DFT results

At the DFT (r2SCAN) level, 27R-SiC (R3m) shows a r2SCAN electronic dielectric constant of 6.62. In the lab, SiC (phase not stated) shows an electronic permittivity of 6.6.

At the hybrid DFT (HSE06) level, ScHCl2 (P63/mmc) shows a calculated min. direct gap of 4.18 eV.

According to r2SCAN+rVV10, a neutral vacancy on the In sublattice (V_In) in InSb₂Te₄ (R-3m) (In-rich) has an E_f of 0.32 eV.

According to DFT (r2SCAN), VZn₁₂Cd₃Se₁₆ (R3m) has a ρ_calc of 5.27 g cm⁻³, an energy relative to competing phases of 48 meV/atom and a cohesive energy of the solid of 2.86 eV per atom.

According to r2SCAN+U, Cr₇Ca₈TlF₄₀ (P-1) has a formation energy per atom of -3.47 eV per atom.

At the DFT (r2SCAN) level, the (01-3) surface of LiAl7Ti8N16 (P-1) shows a work function of 2.82 eV.

According to RPBE, the (10-10) surface of Tb3CuGeSe7 (P63) has a hydrogen adsorption energy calculated with the RPBE functional of 0.78 eV.

At the DFT (r2SCAN) level, the (111) surface of Os3PtAl4 (Pmmm) shows a work function of 5.03 eV.